{"compound": "Zr2Co2In(201) surface", "space_group": "P4/mbm, tetragonal", "system": "Co termination above Zr", "method": "DFT-r2SCAN", "isotropic part of the surface stress tensor (positive for tension) [N/m]": 1.6}
{"compound": "BaAl4", "space_group": "I4/mmm", "system": "(101) surface, ending in half a plane of Ba over Al", "method": "DFT-r2SCAN", "isotropic part of the surface stress tensor (positive for tension) [N/m]": 1.0}
{"compound": "Er2Fe2Si2C", "space_group": "C2/m", "system": "(20-1) surface, ending in ErSi over Fe", "method": "DFT-r2SCAN", "isotropic part of the surface stress tensor (positive for tension) [N/m]": 1.0}
{"compound": "Co3Ge4(20-1) surface", "space_group": "C2/m, monoclinic", "system": "Ge termination above Ge and Co", "method": "DFT-r2SCAN", "isotropic part of the surface stress tensor (positive for tension) [N/m]": 1.0}
{"compound": "velikite (Cu2HgSnS4)", "system": "(101) slab, a half layer of Hg termination above S", "method": "DFT-r2SCAN", "isotropic part of the surface stress tensor (positive for tension) [N/m]": -0.2}
{"compound": "Ba2VO(PO4)2(100) surface", "space_group": "C2/c, monoclinic", "system": "O termination above O and Ba", "method": "r2SCAN+U", "isotropic part of the surface stress tensor (positive for tension) [N/m]": 1.1}
{"compound": "molybdenum diarsenide(001) surface", "space_group": "C2/m, monoclinic", "system": "As termination above Mo", "method": "DFT-r2SCAN", "isotropic part of the surface stress tensor (positive for tension) [N/m]": 2.6}
{"compound": "TlAgS(001) surface", "space_group": "Pnma, orthorhombic", "system": "Ag termination above S", "method": "DFT-r2SCAN", "isotropic part of the surface stress tensor (positive for tension) [N/m]": 0.5}